First-principles data

With r2SCAN+rVV10 on r2SCAN geometries, we obtain for an extra Ca atom in amorphous La2Si2O7 (charge +2, Fermi level at mid-gap, mean over cells' lowest sites) (remark: not checked against measurements; a learned potential made the glass) a solution energy referenced to bulk Ca of -4.72 eV and an E_sol (ref. free Ca atom) of -6.95 eV.
Calculations on reacted HNMe2 (turned into C2H8N (with H from the slab, with no bond to the surface)) on hydroxylated α-Al2O3(0001), with 5.1 terminal OH and 5.1 bridging OH per nm² (coverage 0.73 per nm²) with r2SCAN on r2SCAN+rVV10 geometries (remark: other products may be lower) yield an adsorption-induced vacuum level shift ΔE_vac (relative to the surface without adsorbate) of -1.45 eV.
Calculations on an O atom (bonded to 1 In and 2 Ga at 1.86 to 2.17 Å) in a-In–Ga–Zn–O with cation ratio In:Ga:Zn = 2:3:1 (melt-quench model no. 6, without defects) with LAK on r2SCAN geometries (remark: such values missed their lab check; a learned potential made the glass; the sign means little, as η is near 1) yield a ¹⁷O quadrupolar coupling constant C_Q of 5.21 MHz.
With r2SCAN, we obtain for an O atom (bonded to 4 Zn; 3.52 Å from the defect) at an O vacancy with one H 2.7 Å away (charge -1; as H on metal; the missing O was bonded to 4 Zn; the metals nearest to the vacant site are Zn at 1.6 Å, Zn at 1.7 Å, Zn at 1.7 Å, Zn at 2.8 Å and Zn at 3.1 Å) in amorphous indium-zinc oxide (1:5 In:Zn) (remark: not checked against measurements; a learned potential made the glass; metals trap two of the electrons, and in HSE06 such forms are almost never as stable as charge +1; without the cell's charged background, about 0.2 eV higher per unit of positive charge; with the core hole its sign may differ) an O 1s binding energy shift in the initial-state approximation, relative to the O mean in the pristine film of 0.11 eV and an initial-state chemical shift of the O 1s XPS binding energy from the same atom's defect-free value of 0.16 eV.